Simulation summary

monoclinic HfO2 (P21/c), N on O's site next to Sc on Hf's site, charge +1, spin 1/2, on the O site with 3 Hf at a mean 2.08 Å, about C1 symmetry, nucleus: Hf with 7 O at 2.07 to 2.26 Å, 3.1 Å from the atom with the most spin by r²SCAN on HSE06 geometries (remark: the isotropic part lacks core polarization) -> isotropic ¹⁷⁷Hf hyperfine coupling a 19.4 MHz, axial ¹⁷⁷Hf hyperfine coupling b (A∥ = a + 2b) 1.46 MHz